Calculated properties

PBEsol (partly with r2SCAN force constants) + T-matrix run on ZnInGaO4 (space group R3m), B(i), ordered approximant, net defect charge +3 e (remark: not checked against measurements; the defect's scattering is probably a little low; a charged defect's resonance can depend on the cell's size; the real, disordered material conducts heat much less well) finished: lowest phonon resonance frequency (sharp or broad resonance) in the scattering phase shifts = 1.9 THz